compound & space group & system & measured & functional & remark & result \\
\hline
hexagonal Fe₂SbTe & P-6m2 & - & - & DFT (PBEsol) & - & calculated density 8.908 g/cc; average nearest-neighbor distance 2.532 Å; cell parameter a 3.967 Å; c 4.939 Å; average Fe-site bond length (8 nearest neighbors) 2.569 Å \\
tetragonal ordered Nb₀.₅Ta₀.₅C & P4/mmm & - & - & DFT (PBE) & - & calculated density 11.01 g/cc; average nearest-neighbor distance 2.239 Å; cell parameter a 3.167 Å; c 4.478 Å; average Nb-site bond length (6 nearest neighbors) 2.239 Å \\
rhombohedral BaNi₂As₂O₈ & R-3 & - & a = 4.94, c = 23.43 Å (4.2 K) & DFT (PBEsol) & - & calculated density 5.348 g/cc; average nearest-neighbor distance 1.858 Å; cell parameter a 4.934 Å; c 23.53 Å; average As-site bond length (4 nearest neighbors) 1.729 Å \\
rhombohedral CoNi₂Pd₂ & R3m & - & - & DFT (PBEsol) & - & calculated density 10.51 g/cc; average nearest-neighbor distance 2.526 Å; cell parameter a 2.614 Å; c 31.17 Å; average Pd-site bond length (12 nearest neighbors) 2.611 Å \\
BiSbS3 & R3m & - & - & PBE+D3(BJ) & - & calculated density 5.769 g/cc; average nearest-neighbor distance 2.737 Å; cell parameter a 3.949 Å; c 27.30 Å; mean first-shell distance at the S site 2.810 Å \\
trigonal Ga₂AlSb₃ & P3m1 & P3m1 atomic arrangement with 33% mixed pairs & - & DFT (PBE) & - & calculated density 4.888 g/cc; average nearest-neighbor distance 2.691 Å; cell parameter a 4.386 Å; c 21.68 Å \\
orthorhombic ordered PbZr₀.₅Hf₀.₅O₃ & Amm2 & - & - & DFT (PBEsol) & - & calculated density 9.040 g/cc; average nearest-neighbor distance 2.093 Å; cell parameter a 8.221 Å; lattice constant b 5.842 Å; c 5.967 Å; average Hf-site bond length (6 nearest neighbors) 2.087 Å \\
trigonal LuAlP₂ & P3m1 & - & - & DFT (PBEsol) & - & calculated density 4.500 g/cc; average nearest-neighbor distance 2.433 Å; cell parameter a 4.073 Å; c 6.779 Å; average Lu-site bond length (4 nearest neighbors) 2.598 Å \\
cubic Na₃BaLuSe₄ & P-43m & under uniaxial strain of +1% in the [001] direction & - & DFT (PBEsol) & - & calculated density 3.939 g/cc; average nearest-neighbor distance 2.817 Å; minimum first-shell coordination distance d_min of Se 2.689 Å; distance from Se to its farthest first-shell neighbor 3.069 Å; average lateral strain -0.367 % \\
rhombohedral Hf₂Zr₂NbN₅ & R-3m & - & - & DFT (PBEsol) & - & calculated density 10.26 g/cc; average nearest-neighbor distance 2.232 Å; cell parameter a 3.183 Å; c 38.85 Å; average Nb-site bond length (6 nearest neighbors) 2.238 Å \\
Ti3Pt3Ga2B & Amm2 & - & - & DFT (PBEsol) & - & calculated density 11.46 g/cc; average nearest-neighbor distance 2.433 Å; cell parameter a 3.292 Å; c 6.769 Å; mean first-shell distance at the Pt site 2.593 Å \\
tetragonal NiFeCo & I4mm & - & - & DFT (PBE) & - & calculated density 8.563 g/cc; average nearest-neighbor distance 2.487 Å; cell parameter a 2.492 Å; c 10.83 Å; average Ni-site bond length (12 nearest neighbors) 2.505 Å \\
rock-salt SiC & Fm-3m & - & SiC (4-layer polytype, P63mc): density = 3.2 g/cm³ (ceramic, sintered, mixed 4H/6H, powder with 1.69 wt% O) & DFT (PBE) & - & calculated density 3.988 g/cc; average nearest-neighbor distance 2.029 Å; cell parameter a 4.057 Å; closest interatomic contact involving silicon 2.029 Å \\
cubic MnCo₃ & Pm-3m & - & - & DFT (PBEsol) & doubtful & calculated density 9.695 g/cc; average nearest-neighbor distance 2.412 Å; cell parameter a 3.411 Å; average Co-site bond length (12 nearest neighbors) 2.412 Å \\
tetragonal ordered Hf₀.₂₅Zr₀.₂₅Ti₀.₅Se₂ & P422 & - & - & DFT (PBEsol) & - & calculated density 6.247 g/cc; average nearest-neighbor distance 2.514 Å; cell parameter a 6.501 Å; c 6.272 Å; mean first-shell distance at the Se site 2.461 Å \\
B20 RuSi & - & under biaxial strain of -0.75% in the (001) plane & unstrained RuSi (cubic, T^4, P213): density = 8.3 g/cm³ & DFT (PBEsol) & - & calculated density 8.373 g/cc; average nearest-neighbor distance 2.377 Å; minimum first-shell coordination distance d_min of Ru 2.377 Å; distance from Ru to its farthest first-shell neighbor 2.872 Å; out-of-plane strain normal to (001) 0.853 % \\